HSEsol gives tetragonal Pd₂NiSn (P4/mmm) a calculated band gap of 0.0 eV. PBEsol predicts that trigonal MgBe₇S₅Se₃ (P3m1) has an E_form of -1.0 eV per atom.